clean tungsten (110) versus OH-terminated amorphous SiO₂ (4.1 OH/nm²), initial uptake of methoxo(methyl)bis(methylcyclopentadienyl)hafnium after the inhibitor 3-hexyne (100 Pa; a layer with a one-molecule gap in each cell wherever it stays), at 10 Pa precursor by transition-state theory on optB88-vdW//r2SCAN+rVV10 (no better than guessing on published processes) (remark: r2SCAN+rVV10 missed its lab check on sticking probabilities; first steps on ideal surfaces, not a film's selectivity; one patch of a glass that a learned potential made; the reference surface relaxed to a lower form; the slab has a lower form; this approach missed its lab check on selectivity; uptake on W(110) is rough) => log10 of the W(110)/SiO₂ uptake rate ratio at 150 °C -7.5, log10 of the W(110)/SiO₂ uptake rate ratio at 250 °C -7.6, log10 of the W(110)/SiO₂ uptake rate ratio at 350 °C -7.6